Simulation summary

## tetragonal Au4In (I4/m, No. 87)
DFT-HSE06 results
remark: without LO-TO splitting
top zone-centre optical mode: 126 1/cm